Simulation summary

Ru (0001), bare, bis(ethylcyclopentadienyl)ruthenium adsorbed on a full inhibitor layer of (dimethylamino)dimethyl(octyl)silane (bound by SiMe2(nOct)(NMe2) → SiC12H28N* + ½ H2; 1.9 per nm²), 1.57 nm² periodic slab, gas held at 10 Pa by transition-state theory on r2SCAN+rVV10 (remark: not checked against measurements; the inhibitors move aside, over an unknown barrier; with estimated vibrations) => log10 of the equilibrium fractional coverage by the intact molecule, ignoring reactions (250 °C) -5.1
pristine (100) surface of TiN, dicarbonyl(cyclopentadienyl)(ethyl)ruthenium adsorbed on a full inhibitor layer of bis(dimethylamino)dimethylsilane (bound by SiMe2(NMe2)2 → SiC4H12N* + C2H6N*; 1.1 per nm²), less one molecule per cell,, 1.78 nm² periodic slab, gas held at 10 Pa by transition-state theory on rev-vdW-DF2//r2SCAN+rVV10 (remark: not checked against measurements; with estimated vibrations) => log10 of the equilibrium fractional coverage by the intact molecule, ignoring reactions (250 °C) -6.8